r2SCAN meta-GGA run on Al₄InCuSe₈ [C2, no. 5] finished: stiffness coefficient c46 = 0.1 GPa
r²SCAN+U run on WCoPb₂O₆ [C2/m, no. 12] finished: stiffness coefficient c46 = 2.3 GPa
r2SCAN meta-GGA run on Y3CuZn3 [C2/m] finished: stiffness coefficient c46 = 3.2 GPa
r2SCAN meta-GGA run on Ga₂RuCa₆ [P6̄2m, no. 189] finished: stiffness coefficient c11 = 55.5 GPa, stiffness coefficient c12 = 21.8 GPa, stiffness coefficient c13 = 28.0 GPa, stiffness coefficient c33 = 52.9 GPa, stiffness coefficient c44 = 26.8 GPa
r2SCAN meta-GGA run on In₃Zn₃La₂ [Pmmm, no. 47] finished: stiffness coefficient c11 = 95.4 GPa, stiffness coefficient c12 = 37.8 GPa, stiffness coefficient c13 = 34.1 GPa, stiffness coefficient c22 = 79.4 GPa, stiffness coefficient c23 = 44.8 GPa, stiffness coefficient c33 = 78.6 GPa
r2SCAN meta-GGA run on Ti6CoSb2 [P-62m] finished: stiffness coefficient c11 = 222 GPa, stiffness coefficient c12 = 103 GPa, stiffness coefficient c13 = 76.1 GPa, stiffness coefficient c33 = 170 GPa, stiffness coefficient c44 = 85.7 GPa
r2SCAN meta-GGA run on Co₂Gd₃Ge₄ [C2/m, no. 12] finished: stiffness coefficient c11 = 148 GPa, stiffness coefficient c12 = 79.5 GPa, stiffness coefficient c13 = 41.7 GPa, stiffness coefficient c22 = 185 GPa, stiffness coefficient c23 = 36.8 GPa, stiffness coefficient c33 = 203 GPa
r2SCAN meta-GGA run on AlZnScLa [F4̄3m, no. 216] finished: stiffness coefficient c11 = 89.4 GPa, stiffness coefficient c12 = 48.0 GPa, stiffness coefficient c44 = 58.4 GPa
r2SCAN meta-GGA run on Ni₂SrSi [R3̄m, no. 166] finished: stiffness coefficient c11 = 198 GPa, stiffness coefficient c12 = 75.9 GPa, stiffness coefficient c13 = 30.6 GPa, stiffness coefficient c33 = 134 GPa, stiffness coefficient c44 = 18.0 GPa, stiffness coefficient c14 = 1.0 GPa
r2SCAN meta-GGA run on Al₄Au₂Y₃ [C2/m, no. 12] finished: stiffness coefficient c44 = 63.6 GPa, stiffness coefficient c55 = 48.7 GPa, stiffness coefficient c66 = 62.8 GPa, stiffness coefficient c15 = -15.4 GPa, stiffness coefficient c25 = -3.4 GPa, stiffness coefficient c35 = -21.3 GPa
r2SCAN meta-GGA run on C14 Laves phase Li2Ca [P63/mmc] finished: stiffness coefficient c11 = 26.5 GPa, stiffness coefficient c12 = 11.6 GPa, stiffness coefficient c13 = 9.3 GPa, stiffness coefficient c33 = 27.9 GPa, stiffness coefficient c44 = 8.5 GPa
r2SCAN meta-GGA run on Ni₄Zr₃Ge₂Si₂ [Immm, no. 71] finished: stiffness coefficient c11 = 311 GPa, stiffness coefficient c12 = 120 GPa, stiffness coefficient c13 = 96.8 GPa, stiffness coefficient c22 = 298 GPa, stiffness coefficient c23 = 88.9 GPa, stiffness coefficient c33 = 337 GPa
r2SCAN meta-GGA run on Ca2N2S [C2/c] finished: stiffness coefficient c11 = 103 GPa, stiffness coefficient c12 = 45.1 GPa, stiffness coefficient c13 = 53.3 GPa, stiffness coefficient c22 = 101 GPa, stiffness coefficient c23 = 41.3 GPa, stiffness coefficient c33 = 93.5 GPa
r2SCAN meta-GGA run on MnAu6Zn8 [R-3] finished: stiffness coefficient c15 = 6.1 GPa
r2SCAN meta-GGA run on Ba3Lu2Zn5O11 [F-43m] finished: stiffness coefficient c11 = 157 GPa, stiffness coefficient c12 = 85.1 GPa, stiffness coefficient c44 = 55.4 GPa
r2SCAN meta-GGA run on AlGa₂IrSc₃Ge₂ [Amm2, no. 38] finished: stiffness coefficient c11 = 223 GPa, stiffness coefficient c12 = 74.2 GPa, stiffness coefficient c13 = 73.4 GPa, stiffness coefficient c22 = 195 GPa, stiffness coefficient c23 = 62.0 GPa, stiffness coefficient c33 = 193 GPa
r²SCAN+rVV10 run on CoNiTe₄ [C2/m, no. 12] finished: stiffness coefficient c11 = 63.6 GPa, stiffness coefficient c12 = 28.8 GPa, stiffness coefficient c13 = 42.6 GPa, stiffness coefficient c22 = 131 GPa, stiffness coefficient c23 = 59.6 GPa, stiffness coefficient c33 = 82.9 GPa
r2SCAN meta-GGA run on Zr3Pd4 [R-3] finished: stiffness coefficient c15 = 6.0 GPa
r2SCAN meta-GGA run on AcHF₁₀B₂ [P2₁/m, no. 11] finished: stiffness coefficient c11 = 39.8 GPa, stiffness coefficient c12 = 21.4 GPa, stiffness coefficient c13 = 22.5 GPa, stiffness coefficient c22 = 60.4 GPa, stiffness coefficient c23 = 31.9 GPa, stiffness coefficient c33 = 38.4 GPa
r2SCAN meta-GGA run on Sc2GaSi [Amm2] finished: stiffness coefficient c44 = 56.8 GPa, stiffness coefficient c55 = 51.9 GPa, stiffness coefficient c66 = 99.9 GPa
r²SCAN+rVV10 run on SrSb3Se6 [P21/m] finished: stiffness coefficient c46 = 5.6 GPa
r²SCAN+rVV10 run on Bi₂Mn₂Ca [P3̄m1, no. 164] finished: stiffness coefficient c11 = 77.4 GPa, stiffness coefficient c12 = 28.2 GPa, stiffness coefficient c13 = 27.0 GPa, stiffness coefficient c33 = 73.0 GPa, stiffness coefficient c44 = 25.1 GPa, stiffness coefficient c14 = 8.0 GPa
r²SCAN+U run on Fe₆OF₁₁ [Amm2, no. 38] finished: stiffness coefficient c44 = 15.7 GPa, stiffness coefficient c55 = 22.3 GPa, stiffness coefficient c66 = 40.7 GPa
r2SCAN meta-GGA run on SnTiAg₂S₄ [Pmn2₁, no. 31] finished: stiffness coefficient c11 = 95.6 GPa, stiffness coefficient c12 = 36.1 GPa, stiffness coefficient c13 = 39.7 GPa, stiffness coefficient c22 = 45.4 GPa, stiffness coefficient c23 = 23.7 GPa, stiffness coefficient c33 = 54.8 GPa